Calculated properties

We ran r2SCAN molecular dynamics on the recoil ejection of O from the surface of bare wurtzite ZnO(10-10) (kick along the outward normal to the O atom, which has 4 O-Zn bonds to the surface and lies 0.99 Å below the highest atom, 1.34 nm² cell at 0 K, one trajectory after a recoil of 8.016 eV) and found that its E_kin,⊥ of the O atom at 5.56 fs is 7.40 eV, its E_kin,⊥ of the O atom at 11.4 fs is 6.60 eV, its E_kin,⊥ of the O atom at 16.59 fs is 5.49 eV, its E_kin,⊥ of the O atom at 23.8 fs is 3.44 eV, its E_kin,⊥ of the O atom at 33.14 fs is 2.15 eV and its E_kin,⊥ of the O atom at 42.72 fs is 1.42 eV.